Computed values

HSE06 on r²SCAN geometries gives a Ga atom (bonded to 5 O; 3.55 Å from the defect) at an O vacancy holding two H (charge +2; as one H on metal and a hydroxyl; the missing O was bonded to 2 In and 1 Ga; nearest metals Ga at 1.8 Å, In at 2.4 Å, Zn at 2.9 Å, In at 3.0 Å and In at 3.7 Å) in melt-quenched amorphous InGaZnO4 (quench rate 270 K/ps) (remark: such values missed their lab check; a learned potential made the glass) a gallium-71 quadrupolar coupling C_Q of 7.4 MHz.
HSE06 on r²SCAN geometries gives a Ga atom (bonded to 4 O at 1.82 to 1.88 Å) in amorphous In-Ga-Zn oxide (In:Ga:Zn = 1:3:6) (defect-free, quenched sample 1) (remark: such values missed their lab check; a learned potential made the glass) a gallium-71 quadrupolar coupling C_Q of -11.5 MHz.
HSE06 on r²SCAN geometries gives a Ga atom (bonded to 4 O; 3.77 Å from the defect) at an O vacancy holding one H (charge +1; as H on metal; the missing O was bonded to 1 In and 2 Ga; nearest metals Ga at 1.9 Å, Ga at 1.9 Å, In at 2.7 Å, Zn at 3.4 Å and In at 3.5 Å) in amorphous In-Ga-Zn oxide (In:Ga:Zn = 1:3:2) (remark: such values missed their lab check; a learned potential made the glass) a gallium-71 quadrupolar coupling C_Q of 14.7 MHz.
LAK on r²SCAN geometries predicts that a Ga atom (bonded to 4 O; 3.37 Å from the defect) at an O vacancy holding one H (charge -1; as H on metal; the missing O was bonded to 3 Ga; nearest metals Ga at 1.9 Å, Ga at 2.0 Å, Ga at 2.6 Å, Ga at 3.2 Å and Ga at 3.4 Å) in amorphous In-Ga oxide (In:Ga = 1:5) (remark: such values missed their lab check; a learned potential made the glass; metals trap two of the electrons, and in HSE06 such forms are almost never as stable as charge +1) has a gallium-71 quadrupolar coupling C_Q of 20.2 MHz.
LAK on r²SCAN geometries gives a Ga atom (bonded to 4 O; to 5 O without the defect; 2.97 Å from the defect) at interstitial H (charge -1; as H on metal; nearest metals Zn at 1.8 Å, In at 1.8 Å, Zn at 3.0 Å, Ga at 3.0 Å and In at 3.0 Å) in amorphous In-Ga-Zn oxide (In:Ga:Zn = 2:1:2) (remark: such values missed their lab check; a learned potential made the glass; usually not the lowest form at this charge; includes a lasting rearrangement of the glass) a gallium-71 quadrupolar coupling C_Q of -15.5 MHz.
DFT (r2SCAN) gives a Ga atom (bonded to 5 O; 3.75 Å from the defect) at an O vacancy (charge +2; the missing O was bonded to 3 In and 1 Zn; nearest metals In at 2.4 Å, In at 2.5 Å, Zn at 2.7 Å, In at 2.9 Å and Zn at 3.1 Å) in amorphous InGaZnO_x (In/Ga/Zn molar ratio 5/1/6) (remark: such values missed their lab check; a learned potential made the glass) a gallium-71 quadrupolar coupling C_Q of -5.8 MHz and an electric field gradient asymmetry parameter of 0.70.
DFT (r2SCAN) predicts that a Ga atom (bonded to 4 O; 2.49 Å from the defect) at interstitial H (charge +1; as a hydroxyl; nearest metals Ga at 2.3 Å, Ga at 2.5 Å, Ga at 2.5 Å, In at 2.6 Å and Zn at 3.0 Å) in amorphous InGaZnO_x (In/Ga/Zn molar ratio 2/2/1) (remark: such values missed their lab check; a learned potential made the glass) has a gallium-71 quadrupolar coupling C_Q of 12.1 MHz and an electric field gradient asymmetry parameter of 0.52.
HSE06 on r²SCAN geometries predicts that a Ga atom (with a share of the trapped electrons; neighbours O at 1.85, 1.90 and 1.93 Å; nearest metal Ga at 2.47 Å; 1.4 Å from the defect) at an O vacancy (charge 0; the missing O was bonded to 2 Ga and 1 Zn; nearest metals Ga at 1.4 Å, Ga at 1.4 Å, Zn at 2.1 Å, In at 3.1 Å and Zn at 3.2 Å) in amorphous In-Ga-Zn oxide (In:Ga:Zn = 1:1:2) (remark: such values missed their lab check; a learned potential made the glass) has a gallium-71 quadrupolar coupling C_Q of -20.0 MHz and an electric field gradient asymmetry parameter of 0.30.
LAK on r²SCAN geometries gives a Ga atom (bonded to 4 O; 2.78 Å from the defect) at interstitial H (charge -1; as a hydroxyl; nearest metals Ga at 2.4 Å, Zn at 2.6 Å, In at 2.7 Å, Ga at 2.8 Å and In at 2.9 Å) in amorphous In-Ga-Zn oxide (In:Ga:Zn = 3:2:1) (remark: such values missed their lab check; a learned potential made the glass; it may ionize in a larger cell; metals trap two of the electrons, and in HSE06 such forms are almost never as stable as charge +1) a gallium-71 quadrupolar coupling C_Q of -17.0 MHz.
HSE06 on r²SCAN geometries predicts that a Ga atom (with a share of the trapped electrons; neighbours O at 1.93, 1.99, 2.01 and 2.08 Å; nearest metal Zn at 2.39 Å; 2.26 Å from the defect) at an O vacancy holding one H (charge -1; as H on metal; the missing O was bonded to 1 Ga and 3 Zn; nearest metals Zn at 1.4 Å, Zn at 1.9 Å, Zn at 2.0 Å, Ga at 2.3 Å and Zn at 3.3 Å) in amorphous Ga-Zn-O with Ga:Zn = 1:5 (remark: such values missed their lab check; a learned potential made the glass; it may ionize in a larger cell; metals trap two of the electrons, and in HSE06 such forms are almost never as stable as charge +1) has a gallium-71 quadrupolar coupling C_Q of -22.1 MHz and an electric field gradient asymmetry parameter of 0.59.
HSE06 on r²SCAN geometries predicts that a Ga atom (bonded to 4 O; 2.97 Å from the defect) at an O vacancy (charge +2; the missing O was bonded to 3 In; nearest metals In at 2.3 Å, In at 2.4 Å, In at 2.7 Å, Ga at 3.0 Å and Zn at 3.1 Å) in amorphous InGaZnO_x (In/Ga/Zn molar ratio 4/2/3) (remark: such values missed their lab check; a learned potential made the glass; includes a lasting rearrangement of the glass) has a gallium-71 quadrupolar coupling C_Q of 18.6 MHz.
HSE06 on r²SCAN geometries predicts that a Ga atom (bonded to 4 O at 1.82 to 1.86 Å) in amorphous Ga-Zn-O with Ga:Zn = 1:2 (non-defective cell, melt-quench realization 2) (remark: such values missed their lab check; a learned potential made the glass) has a gallium-71 quadrupolar coupling C_Q of 7.9 MHz.
HSE06 on r²SCAN geometries gives a Ga atom (bonded to 4 O; to 5 O without the defect; 3.70 Å from the defect) at interstitial H (charge -1; as H on metal; nearest metals In at 1.8 Å, Ga at 2.1 Å, Ga at 3.1 Å, Ga at 3.4 Å and Ga at 3.7 Å) in amorphous In-Ga-O with In:Ga = 1:2 (remark: such values missed their lab check; a learned potential made the glass; usually not the lowest form at this charge) a gallium-71 quadrupolar coupling C_Q of -23.0 MHz.
HSE06 on r²SCAN geometries predicts that a Ga atom (with a share of the trapped electrons; neighbours O at 1.83, 1.90 and 1.95 Å; nearest metal Zn at 2.44 Å; 2.75 Å from the defect) at an O vacancy holding one H (charge -1; as H on metal; the missing O was bonded to 2 Ga and 1 Zn; nearest metals Ga at 1.8 Å, Zn at 1.9 Å, Ga at 2.7 Å, Ga at 3.1 Å and Ga at 3.4 Å) in amorphous InGaZnO_x (In/Ga/Zn molar ratio 1/1/4) (remark: such values missed their lab check; a learned potential made the glass; it may ionize in a larger cell; metals trap two of the electrons, and in HSE06 such forms are almost never as stable as charge +1) has a gallium-71 quadrupolar coupling C_Q of -19.7 MHz and an electric field gradient asymmetry parameter of 0.53.
LAK on r²SCAN geometries gives a Ga atom (bonded to 4 O at 1.82 to 1.91 Å) (the lower in coupling of 2 such) in amorphous InGaZnO_x (In/Ga/Zn molar ratio 1/2/1) (non-defective cell, melt-quench realization 1) (remark: such values missed their lab check; a learned potential made the glass) a gallium-71 quadrupolar coupling C_Q of 21.4 MHz.
HSE06 on r²SCAN geometries predicts that a Ga atom (bonded to 4 O; 2.79 Å from the defect) at an O vacancy holding two H (charge +2; as one H on metal and a hydroxyl; the missing O was bonded to 1 In and 2 Ga; nearest metals Ga at 1.6 Å, Ga at 2.0 Å, In at 2.6 Å, Ga at 3.2 Å and Ga at 3.3 Å) in amorphous In-Ga-Zn oxide (In:Ga:Zn = 1:4:1) (remark: such values missed their lab check; a learned potential made the glass) has a gallium-71 quadrupolar coupling C_Q of 18.0 MHz.
HSE06 on r²SCAN geometries predicts that a Ga atom (bonded to 4 O; 2.25 Å from the defect) at interstitial H (charge -1; as H on metal; nearest metals Ga at 1.5 Å, Ga at 2.3 Å, Ga at 3.0 Å, Ga at 3.4 Å and Ga at 3.5 Å) in non-crystalline Ga2O3 (remark: such values missed their lab check; a learned potential made the glass; usually not the lowest form at this charge; includes a lasting rearrangement of the glass) has a gallium-71 quadrupolar coupling C_Q of 17.6 MHz.
HSE06 on r²SCAN geometries predicts that a Ga atom (neighbours O at 1.91, 1.92, 2.11 and 2.17 Å; H at 1.54 Å; nearest metal Ga at 2.83 Å; 1.54 Å from the defect) at an O vacancy holding one H (charge -1; as H on metal; the missing O was bonded to 3 Ga; nearest metals Ga at 1.4 Å, Ga at 1.6 Å, Ga at 2.2 Å, Ga at 3.4 Å and Zn at 3.4 Å) in amorphous Ga-Zn-O with Ga:Zn = 2:1 (remark: such values missed their lab check; a learned potential made the glass; metals trap two of the electrons, and in HSE06 such forms are almost never as stable as charge +1; the sign means little, as η is near 1) has a gallium-71 quadrupolar coupling C_Q of -40.4 MHz and an electric field gradient asymmetry parameter of 1.
DFT (r2SCAN) gives a Ga atom (bonded to 5 O; to 4 O without the defect; 3.71 Å from the defect) at an O vacancy (charge +2; the missing O was bonded to 1 Ga and 3 Zn; nearest metals Ga at 2.1 Å, Zn at 2.2 Å, Zn at 2.2 Å, Zn at 2.2 Å and Ga at 3.0 Å) in amorphous Ga-Zn-O with Ga:Zn = 1:1 (remark: such values missed their lab check; a learned potential made the glass; includes a lasting rearrangement of the glass) a gallium-71 quadrupolar coupling C_Q of -26.4 MHz and an electric field gradient asymmetry parameter of 0.55.
LAK on r²SCAN geometries predicts that a Ga atom (with a share of the trapped electrons; neighbours O at 1.94, 1.95, 1.97 and 2.19 Å; nearest metal In at 2.81 Å; 1.69 Å from the defect) at an O vacancy holding one H (charge -1; as H on metal; the missing O was bonded to 3 In and 1 Zn; nearest metals Ga at 1.7 Å, In at 1.7 Å, In at 2.5 Å, In at 2.9 Å and Zn at 3.2 Å) in amorphous In-Ga-Zn oxide (In:Ga:Zn = 4:1:1) (remark: such values missed their lab check; a learned potential made the glass; metals trap two of the electrons, and in HSE06 such forms are almost never as stable as charge +1; the sign means little, as η is near 1) has a gallium-71 quadrupolar coupling C_Q of -9.7 MHz and an electric field gradient asymmetry parameter of 0.97.
LAK on r²SCAN geometries predicts that a Ga atom (bonded to 4 O; 3.65 Å from the defect) at an O vacancy (charge 0; the missing O was bonded to 3 In and 1 Ga; nearest metals In at 1.8 Å, Ga at 1.9 Å, In at 2.6 Å, In at 3.4 Å and In at 3.6 Å) in amorphous In-Ga-Zn oxide (In:Ga:Zn = 2:1:1) (remark: such values missed their lab check; a learned potential made the glass) has a gallium-71 quadrupolar coupling C_Q of 20.1 MHz.